ωB97X-D3(BJ) predicts that gaseous Mg(OiPr)2⁻ (doublet, anion of: diisopropoxomagnesium) has a net atomic charge of magnesium in the Hirshfeld scheme of 0.09 e, a Hirshfeld charge on each isopropoxo ligand of -0.55 e, a Hirshfeld atomic spin population of magnesium of 0.92 and a Hirshfeld spin population on each isopropoxo ligand of 0.04. ωB97X-D3(BJ) gives gaseous Mg(NHMe)(NEtMe)⁻ (doublet, anion of: (ethylmethylamido)(methylamido)magnesium) a net atomic charge of magnesium in the Hirshfeld scheme of 0.10 e, a q_Hirshfeld(NHCH3) of -0.52 e, a Hirshfeld charge on the NEtMe ligand of -0.58 e, a Hirshfeld atomic spin population of magnesium of 0.79, a methylamido ligand spin population (Hirshfeld) of 0.10 and an ethylmethylamido Hirshfeld spin population of 0.11.